Computed values

According to transition-state theory on HSE06-D3(BJ)//r²SCAN+rVV10, the reaction O-H* + AlMe2(OiPr) → O-AlMe(OiPr)* + CH4 (AlMe2(OiPr) = isopropoxodimethylaluminium) at a full inhibitor layer of bis(dimethylamino)dimethylsilane (bound by SiMe2(NMe2)2 + H* → SiC4H12N* + C2H7N; 1.8 per nm²), less one molecule per cell, on amorphous Al2O3 with 7.2 OH/nm² (cell footprint 1.11 nm², gas pressure set to 10 Pa) (remark: not checked against measurements; one patch of a glass that a learned potential made; the slab has a lower form; with estimated vibrations) has an activation energy of the reaction from the adsorbed state, from the local Arrhenius slope at 250 °C of 0.57 eV, a log10 k_fwd (k_fwd in s⁻¹, adsorbed reactant) at 250 °C of 8.4, a log10 of the reverse rate constant in s⁻¹ at 250 °C of -1.1 and a log10 of the probability of reaction per gas-surface collision at 250 °C of 0.0. At the harmonic transition-state theory on RPBE//rev-vdW-DF2 level, CH3CCHCCH2* dissociation to CH2CCHCCH2* + H* on the RhAl(110) surface exposing both Al and Rh shows a base-10 logarithm of the forward reaction rate constant in s⁻¹ at 200 °C of 8.8, a base-10 logarithm of the forward reaction rate constant in s⁻¹ at 300 °C of 9.5, a base-10 logarithm of the forward reaction rate constant in s⁻¹ at 400 °C of 10.0 and a base-10 logarithm of the per-site reverse rate constant in s⁻¹ at 300 °C and unit coverages of 8.6. According to PBEsol ΔSCF on r²SCAN+rVV10 geometries, an N atom (bonded to 2 H and C, and to Hf of the surface) of intact adsorbed BuNH2 on amorphous HfO2 with 6.7 OH groups/nm² (at a coverage of 0.84/nm²) (remark: not checked against measurements; one small patch, and a learned potential made the glass) has a core-level N 1s binding-energy shift (relative to N bonded to 2 H and C in gaseous BuNH2) of -0.34 eV. At the harmonic transition-state theory on RPBE//rev-vdW-DF2 level, scission of surface-bound SiCl2CH3 into surface-bound CH3 and SiCl2 on Ni(111) shows a base-10 logarithm of the forward reaction rate constant in s⁻¹ at 200 °C of 3.8, a base-10 logarithm of the forward reaction rate constant in s⁻¹ at 300 °C of 5.3, a base-10 logarithm of the forward reaction rate constant in s⁻¹ at 400 °C of 6.3 and a base-10 logarithm of the per-site reverse rate constant in s⁻¹ at 300 °C and unit coverages of 7.0.